DFT results

compound & symmetry & system & method & remark & result \\
\hline
bare Ru(0001) slab & - & MoCl5 adsorbed on a full inhibitor layer of butanethiol (bound by BuSH → C4H9S* + ½ H2; 5.7 per nm²), less one molecule per cell,, 1.57 nm² periodic slab, gas held at 10 Pa & transition-state theory on optB88-vdW//r2SCAN+rVV10 & not checked against measurements; it binds more strongly between the inhibitors; the adsorbed precursor is ionized, so this holds only at about one per cell; with estimated vibrations & log10 θ$_{mol}$,eq (fractional, non-reactive) at 400 °C -0.1 \\
otherwise hydrogen-covered silicon (001)-(2×1) surface with SB steps in the rebonded configuration & - & reaction BH3(g) → BH2* + H* (dissociative adsorption) at the two atoms of the upper terrace's last dimer (bare Si and bare Si), 4.73 nm² supercell & HSE06-D3(BJ)//r2SCAN+rVV10 & r2SCAN+rVV10 missed its lab check on barriers & E$_a$ from the adsorbed state 0.08 eV; energy of the transition state above the separated reactants -2.13 eV; reverse activation energy 0.02 eV \\
monatomic O adsorbed on the OH- and H-covered (10$\bar{1}$0) face of GaN (one OH on every outermost Ga, one H on every outermost N) & - & at an adsorbate coverage of 1.01 per square nanometre & r2SCAN+rVV10 & a bond of the surface opens & net Bader charge of the adsorbate -0.80 e; shift in the local vacuum level above the surface upon adsorption 0.19 eV; modulus of the adsorbate's Hirshfeld-projected spin magnetic moment 0.00 μ_B \\
amorphous form of InGaZnO$_4$ & - & Ga atom (neighbours O at 1.89, 1.90, 1.93 and 1.94 Å; H at 1.76 Å; nearest metal Zn at 2.81 Å; 1.76 Å from the defect) at interstitial H (charge -1; as H on metal; nearest metals Ga at 1.8 Å, In at 2.0 Å, Ga at 2.9 Å, In at 2.9 Å and In at 3.0 Å) & r2SCAN meta-GGA & not checked against measurements; a learned potential made the glass; usually not the lowest form at this charge; without the cell's charged background, about 0.2 eV higher per unit of positive charge; with the core hole its sign may differ & initial-state Ga 1s core-level shift (CLS) from the mean Ga binding energy in the defect-free film 0.17 eV; Ga 1s binding energy shift in the initial-state approximation, relative to the same atom without the defect -0.12 eV \\
the gas-phase dissociative ionization e⁻ + MoO2Cl2(OMe2) → MoOCl2(OMe2)⁺ + O + 2 e⁻ & - & - & ωB97M-V//ωB97X-D3(BJ) & not checked against measurements & E$_{th}$ (thermochemical, 0 K) 12.89 eV \\
rutile (TiO$_2$) & - & $\mathrm{Na_{i}}$ & HSE06 hybrid DFT & - & nearest-neighbor Na-O distance (charge state +1) 1.98 Å; nearest-neighbor Na-O distance (charge state 0) 1.98 Å \\
the aqueous conversion of [Ag(NH3)(H2O)3]⁺ (roughly tetrahedral, singlet) to [Ag(NH3)(H2O)2]⁺ (T-shaped, singlet) & - & balanced by liquid water & PBE0-D3(BJ)/SMD//B3LYP-D4 with no outer waters & not checked against measurements & standard free energy change ΔG° at 25 °C -10.6 kJ mol⁻¹ \\
alpha-quartz SiO$_2$ & #154 & $\mathrm{Ge_{Si}}$-$\mathrm{O_{i}}$ pair, charge 0, atom: O with 1 O at 1.48 Å and 1 Si at 1.66 Å, part of the defect & r2SCAN ΔSCF & such values missed their lab check & ΔBE(O 1s) vs. defect-free bulk 0.86 eV; initial-state component of the oxygen 1s XPS chemical shift, referenced to the defect-free host 1.39 eV; final-state contribution to the O 1s core-level shift relative to the perfect crystal -0.53 eV \\
Si$_{28}$B$_6$P$_4$O$_{75}$ model of BPSG with three B and two P for every 14 Si & - & reaction Si-O + H2 → Si-H + H-O of one molecule with one Si-O bond, one 1.62 Å bond screened for low product energy, nearest neighbours 4 O for the attacked Si and 1 B plus 1 Si for the leaving O, whose bond angle is 121° & PBE0-D3(BJ) on r2SCAN+rVV10 geometries & barely checked against measurements; the glass is a bond-switching model; other bonds change too; probably about 0.2 eV too low, to judge by coupled cluster on molecules; includes a lasting rearrangement of the glass & energy of the activated complex relative to the free gas and the bare glass 2.23 eV \\
electron-attachment-induced PF$_3$ loss from gas-phase Co(CO)(NO)(PF$_3$) giving Co(CO)(NO)⁻ & - & - & PBE0-D3(BJ)//ωB97X-D3(BJ) & not checked against measurements & E$_{th}$ (thermochemical, 0 K) -0.25 eV \\
cluster of 6 Pt atoms on Cu(100) & - & unreacted on the surface & r2SCAN+rVV10 & this method missed its lab check; a larger cell may hold a lower, longer shape; rests on an intact structure that is metastable against reacting with the surface & energy of the heaped or upright form less the flat-lying form 1.20 eV \\
Rh(111) (clean surface) & - & surface Rh atom (bonded to H and 9 Rh, and to C of the adsorbate; level with the adsorbate-free surface's top heavy atom) beside reacted SiMe3Cl (split into C2H6Si (on Rh), CH3 (on Rh) and Cl (on Rh)), surface concentration Γ = 1.01 nm⁻² & RPBE ΔSCF on r2SCAN+rVV10 geometries & its lab check passed, but had no case like this; other products may be lower & Rh 3d5/2 binding energy (referenced to the Fermi level, calibrated to one measured line) 307.04 eV; binding energy offset of the rhodium 3d5/2 photoemission peak from the substrate's own peak -0.18 eV \\
HfPtGa & #190 & cell and coordinates from the r²SCAN meta-GGA & LAK + Boltzmann transport with a constant mean free path & the same calculation in r2SCAN missed its lab check; so anisotropic that a polycrystal's value can lie far from the mean & apparent carrier concentration from the magnitude of the mean Hall coefficient at 295 K 1.42 ×10²² cm⁻³; μ$_{Hall}$/ℓ (T = 295 K, MFP ℓ in nm) 1.10 cm²/Vs \\
gaseous MoF4Cl2⁺ & - & doublet, cation of: dichlorotetrafluoromolybdenum & ωB97X-D3(BJ) & - & smallest angle between two Mo–F bonds at the same Mo atom 88 degrees; largest ∠F–Mo–F 159 degrees \\
a-In–Ga–Zn–O with cation ratio In:Ga:Zn = 4:1:1 & - & O atom (bonded to 3 In; 3.35 Å from the defect) at an O vacancy (charge 0; the missing O was bonded to 3 In and 1 Zn; nearest metals In at 1.7 Å, In at 2.1 Å, Zn at 2.3 Å, In at 2.4 Å and Zn at 3.3 Å) & LAK on r2SCAN geometries & such values missed their lab check; a learned potential made the glass; it may ionize in a larger cell & C_Q(¹⁷O) 5.47 MHz \\
Ge & - & $\mathrm{B_{Ge}}$-$\mathrm{H_{i}}$ pair, at the measured lattice, charge 0, atom: Ge with 1 H at 1.74 Å, 3 Ge at 2.44 Å and 1 B at 3.04 Å, 1.7 Å from the defect & r2SCAN ΔSCF & such values missed their lab check; one k-point can split like atoms by about 0.3 eV & initial-state component of the germanium 2p XPS chemical shift, referenced to the defect-free host 0.62 eV \\
Al-terminated CsCl-type NiAl(100) under a thin melt-quenched TaN layer & - & 44×10¹⁴ atoms/cm² in the layer, 2-sample average, 131 Å² lateral cell & r2SCAN + Boltzmann transport & this method missed its lab check on pure metals; a learned potential made the layer & complement of the specularity parameter, 1 - p (0 for specular scattering) 0.769; excess resistivity × film thickness per surface, thick-film limit 8.74 μΩ cm nm \\
(0001) face of beta-Si$_3$N$_4$ carrying 6.0 NH$_2$ and 6.0 NH groups per square nanometer & - & etch step (*N)2SiF2 + MeOH(g) → (*N)SiF2(OCH3) + *NH (MeOH breaking the Si-N back bond; once the site has reacted with 1 HF; the site also has a dative bond to *NH2), cell area 1.50 nm² & transition-state theory on RPBE//r2SCAN+rVV10 & r2SCAN+rVV10 missed its lab check on barriers & log10 of the elementary-step rate per free surface site in s⁻¹ from the gas at p = 1 Torr and T = 25 °C -37.5; log10 of the elementary-step rate per free surface site in s⁻¹ from the gas at p = 1 Torr and T = 250 °C -21.3; log10 of the elementary-step rate per free surface site in s⁻¹ from the gas at p = 1 Torr and T = 600 °C -12.5; log base 10 of the per-second reaction rate constant of the adsorbed species at 25 °C -29.5; log base 10 of the per-second reaction rate constant of the adsorbed species at 250 °C -12.4 \\
gaseous V(NH2)3 & - & name: triamidovanadium & ωB97M-V//ωB97X-D3(BJ) & not checked against measurements & vertical IE 7.64 eV; adiabatic ionisation energy 7.03 eV; adiabatic electron affinity (AEA) 0.51 eV; VDE (anion) 0.97 eV \\
CoSi$_2$ & #225 & CaF2 structure, [111] tensile test at a constant negative hydrostatic pressure of magnitude 2 GPa, other stresses relaxed, stress and strain zeroed at that pressure & r2SCAN meta-GGA & the structure may change to another form before the highest stress; past the first instability in r2SCAN & min. Si-Si distance at max. stress (neighbors defined at zero strain) 2.54 Å; max. Si-Si interatomic distance at max. stress (zero-strain neighbor list) 3.27 Å; d$_{min}$(Co–Si) at peak stress (neighbor pairs of the unstrained lattice) 2.41 Å; d$_{max}$(Co–Si) at peak stress over pairs that are neighbors at zero strain 2.80 Å \\
freestanding (111)-oriented Hf$_{0.5}$Zr$_{0.5}$O$_2$ thin film 8 cation layers thick, cut from the ferroelectric orthorhombic Pca2_1 phase & - & polar axis c, Hf and Zr in alternate planes, in-plane lattice relaxed, with areas as cut, bare & r2SCAN+rVV10 & this method missed its lab check & cation interlayer relaxation Δd_1,2 vs. bulk (counted from the P+ surface) 0.8 %; cation interlayer relaxation Δd_2,3 vs. bulk (counted from the P+ surface) 1.1 %; cation interlayer relaxation Δd_3,4 vs. bulk (counted from the P+ surface) 1.1 %; cation interlayer relaxation Δd_4,5 vs. bulk (counted from the P+ surface) 1.2 %; cation interlayer relaxation Δd_5,6 vs. bulk (counted from the P+ surface) 1.2 %; cation interlayer relaxation Δd_6,7 vs. bulk (counted from the P+ surface) 1.1 % \\
Ge in place of one Mo atom in the top plane of the stepped Mo(321) surface & - & - & BEEF-vdW on rescaled rev-vdW-DF2 geometries & the same calculation in rev-vdW-DF2 missed its lab check on pure metals & ΔE$_{sub}$ (Ge from Ge(s), Mo to Mo(s)) -1.90 eV; solute segregation energy (zero at the corresponding site 4.0 Å deep, negative where this site is more stable) -2.06 eV \\
cleavage of chlorine from surface-bound AlH(CH$_3$)Cl, with AlH(CH$_3$) and Cl both staying adsorbed, on Al$_3$Ti(110) terminated by aluminum & - & - & RPBE//rev-vdW-DF2 & - & activation barrier relative to the adsorbed reactant 0.20 eV; transition-state energy relative to the gas-phase reactant -0.93 eV \\
Y substituting for Hf at the 180° domain wall on (110) in ferroelectric orthorhombic (Pca2_1) Hf$_{0.5}$Zr$_{0.5}$O$_2$ & - & with the tetragonal pattern reversed and the polar layers in register, cations ordered in planes that alternate along c, charge -1, defect at (0, 0, 0) of the non-polar parent's cell, one defect per 74 Å² of wall & PBEsol on r2SCAN+rVV10 geometries & not checked against measurements; uncorrected for its images' field, which can attract the wall & defect binding energy at the domain wall, where positive values favour binding 0.039 eV; abs(E$_{domain}$ 1 − E$_{domain}$ 2) of the defect 0.001 eV \\
La$_2$O$_3$(0001) (hexagonal, bare surface) & - & reaction La* + 3 HCl(g) + 2 PMe3(g) → La vacancy holding 3 H + LaCl3(PMe3)2(g) at a top La atom (originally bonded to 6 O), 1.20 nm² supercell & ωB97M-V//r2SCAN+rVV10 & not checked against measurements; the last uptake includes an O atom's return to its site & overall reaction energy per removed atom -3.13 eV \\
bare Ru(0001) against amorphous Si$_3$N$_4$ having 4.3 NH$_2$ and 4.3 NH sites per nm² & - & initial uptake of bis(ethylcyclopentadienyl)ruthenium after the inhibitor methoxytrimethylsilane (100 Pa; a full layer wherever it stays), precursor supplied at 10 Pa & transition-state theory on r2SCAN+rVV10 (no better than guessing on published processes) & this method missed its lab check on sticking probabilities; first steps on ideal surfaces, not a film's selectivity; one patch of a glass that a learned potential made; the slab has a lower form; this approach missed its lab check on selectivity; uptake on Ru(0001) is rough; uptake on Si3N4 is rough & log10 of the uptake selectivity for Ru(0001) over Si$_3$N$_4$ (ratio of rates) at 150 °C 13.7; log10 of the uptake selectivity for Ru(0001) over Si$_3$N$_4$ (ratio of rates) at 250 °C 11.1; log10 of the uptake selectivity for Ru(0001) over Si$_3$N$_4$ (ratio of rates) at 350 °C 9.3 \\
monoclinic HfO$_2$ & - & $\mathrm{Ti_{Hf}}$-$\mathrm{V_{O}}$ pair, charge -1, spin 1/2, on the O site with 3 Hf at a mean 2.08 Å, about C1 symmetry, nucleus: O with 3 Hf at 2.10 to 2.18 Å and 1 Ti at 2.41 Å, 2.41 Å from the atom with the most spin & HSE06 hybrid DFT & - & ¹⁷O principal hyperfine coupling constant (smallest in magnitude) -4.32 MHz; ¹⁷O A-tensor eigenvalue of intermediate magnitude -5.30 MHz; ¹⁷O principal hyperfine coupling constant (largest in magnitude) -6.82 MHz; core contribution to the ¹⁷O Fermi contact term 0.09 MHz \\
the reaction Ni(acac)* → Ni* + acac* on Al/Ni-terminated NiAl(110) precovered with 12.8 Al per nm² & - & 0.94 nm² cell, acac: acetylacetonate & harmonic transition-state theory on optB88-vdW//rev-vdW-DF2 & the same calculation in rev-vdW-DF2 missed its lab check on clean surfaces' barriers; an adsorbed state may be short-lived & log10 of the forward rate coefficient in s⁻¹ at 200 °C 11.7; log10 of the forward rate coefficient in s⁻¹ at 300 °C 11.9; log10 of the forward rate coefficient in s⁻¹ at 400 °C 12.1 \\
Pt(CO)$_2$* → Pt(CO)* + CO* over the Si-terminated (011) facet of PtSi (b < a < c) & - & - & harmonic transition-state theory on RPBE//rev-vdW-DF2 & - & log10 of the forward rate coefficient in s⁻¹ at 200 °C 4.4; log10 of the forward rate coefficient in s⁻¹ at 300 °C 5.7; log10 of the forward rate coefficient in s⁻¹ at 400 °C 6.7; log10 of the reverse rate constant in s⁻¹ at 300 °C, per site at unit coverages 7.3 \\
gas-phase reaction SnH3(tBu) → SnH4 + Me2C=CH2 & - & - & ωB97M-V//PBE0-D3(BJ) & not checked against measurements & reaction enthalpy at 298 K 79.8 kJ mol⁻¹; reaction Gibbs free energy at 298 K and 1 bar 35 kJ mol⁻¹; reaction Gibbs free energy at 500 K and 1 bar 4 kJ mol⁻¹; reaction Gibbs free energy at 700 K and 1 bar -26 kJ mol⁻¹ \\
amorphous Al$_2$O$_3$ with 7.2×10¹⁴ OH/cm² & - & reaction SiMe(NMe2)3 → SiMe(NMe2)2* + NMe2* (SiMe(NMe2)3 = tris(dimethylamino)(methyl)silane), surface cell area 1.11 nm² & rev-vdW-DF2//r2SCAN+rVV10 & r2SCAN+rVV10 missed its lab check on barriers; a lower path may exist; one patch of a glass that a learned potential made; the slab has a lower form & activation barrier relative to the adsorbed state 1.76 eV; saddle-point energy relative to the isolated reactants 0.76 eV \\
Al-doped, O-deficient tetragonal Hf$_{0.5}$Zr$_{0.5}$O$_2$ (P42/nmc) with Al on 18.8% of cation sites and compensating vacancies on 4.69% of O sites & - & relaxed lattice parameters and positions (zero stress), one Hf$_{13}$Zr$_{13}$Al$_6$O$_{61}$ SQS, no configurational averaging & GGA-PBEsol & not checked against measurements; the tetragonal cell is distorted, and is tetragonal only on average & short lattice constant of the pseudocubic cell 5.002 Å; intermediate edge length of the pseudocubic cell 5.026 Å; longest cell edge in the pseudocubic setting 5.136 Å \\